Computed values

HSE12 run on FeCo₂Ni (space group P3m1, trigonal) finished: density of states within about 0.4 eV of the Fermi level = 0.295 states/eV per atom, spin polarisation near the Fermi level = -28.95 %, largest spin moment on one atom = 3.393 μB
PET-OMat-S (machine-learned potential) run on Ti₃Se₂S₃Te (space group P1, triclinic) (remark: doubtful: it includes the strain energy of another functional's geometry) finished: energy of mixing from Ti3S5Te and Ti3Se5Te in the P31m structure = -1.441 meV/atom
HSE06 run on BaSr5N3H3 (space group P31m) finished: calculated band gap = 2.73 eV
BEEF-vdW run on Ti₃TaRu₄ (110) surface (space group P4/mmm, tetragonal), 10.9 Å film finished: density of states within about 0.2 eV of the Fermi level = 0.710 states/eV per atom
optB88-vdW run on Sr₂Rh₃Zn (space group R-3m, rhombohedral), neutral Zn monovacancy (VZn), 24-atom cell finished: density of states within about 0.4 eV of the Fermi level = 1.020 states/eV per atom
HSE12 run on PtAgBi₂ (10-10) surface (space group P-3m1, trigonal), 11.5 Å film finished: work function = 4.16 eV
SevenNet-l3i5 (machine-learned potential) run on MgLuAlO₄ (space group R3m, rhombohedral) finished: elastic constant C44 = 82.00 GPa, Poisson's ratio (Hill average) = 0.300, longitudinal speed of sound in a polycrystal = 6.519 km/s, transverse speed of sound in a polycrystal = 3.482 km/s, elastic Debye temperature = 510.3 K
PBEsol run on C14 Laves phase TaV₂, neutral vanadium monovacancy (v_V) (6-fold site), 36-atom cell, Ta-rich finished: formation energy = 2.58 eV
PBEsol run on Zr₆PdBi₂ (space group P31m, trigonal), neutral Zr monovacancy (VZr) (13-fold site), 27-atom cell finished: density of states within about 0.4 eV of the Fermi level = 0.919 states/eV per atom
HSE06 run on Sr₂Ag₂Zn (space group C2/m, monoclinic) finished: bulk modulus = 32 GPa
r2SCAN run on ScIn₃GaN₅ (space group R3m, rhombohedral), neutral In monovacancy (VIn) (site 2 of 3), 30-atom cell finished: net spin moment of the cell = 3 μB, largest spin moment on one atom = 0.760 μB
PBEsol run on Nb2GeO6 (space group Cc) finished: formation energy = -2.39 eV per atom
HSE06 run on Cu₂RhSe₄ (space group P2/m, monoclinic), P incorporated on the Se sublattice (PSe) (next to 2 Cu and 2 Rh), 1 in 16 finished: substitution energy = 0.70 eV
r2SCAN run on La2IrAu3Al4 (space group P-4m2), neutral Al-on-Au antisite (5-fold site), 30-atom cell finished: density of states within about 0.4 eV of the Fermi level = 0.515 states/eV per atom
optB86b-vdW run on Pd2In3 (space group P-3m1), Tl substituting for In (11-fold site), 1 in 27 finished: density of states within about 0.4 eV of the Fermi level = 0.285 states/eV per atom
r2SCAN run on ZrTi₅C₆ (space group C2/m, monoclinic) finished: lattice constant a = 5.390 Å, lattice constant b = 9.335 Å, lattice constant c = 5.391 Å, density = 5.229 g/cm³, mean distance to the nearest neighbour = 2.161 Å, β of the conventional cell = 109.5 °
SCAN+rVV10 run on YSI, Br incorporated on the S sublattice (BrS) in a sheet, 1 in 12 (remark: doubtful) finished: work function = 3.81 eV
r2SCAN run on CuAsO₂ (space group C2, monoclinic) finished: formation energy = -0.95 eV per atom
HSE06 run on LiZn₂GaS₄ (space group I-42m, tetragonal) finished: calculated widest gap near the Fermi level = 3.739 eV, calculated gap between filled and empty levels = 3.739 eV
MVS run on RuPtNi2 (space group P4/mmm), Au substituting for Pt, 1 in 8 finished: density of states within about 0.4 eV of the Fermi level = 1.234 states/eV per atom
HSE06 run on Pb₄SSe₂Te (space group R3m, rhombohedral), Na incorporated on the Pb sublattice (NaPb) (next to 3 Se and 3 Te), 1 in 16 (remark: doubtful: it includes the strain energy of another functional's geometry) finished: substitution energy = -0.30 eV
HSE06 run on DyFeSi (space group P4/nmm, tetragonal) finished: net magnetic moment = 1.85 μB per atom [measured: saturation moment per atom 1.73 μB (PbFCl type)]
PBEsol run on Sc2Rh4ZnGa (space group P4/mmm), neutral Ga vacancy, 32-atom cell finished: density of states within about 0.4 eV of the Fermi level = 0.445 states/eV per atom
HSEsol+SOC run on BaPt3 (space group R-3m), (11-20) surface, 6.8 Å film finished: calculated band gap = 0.00 eV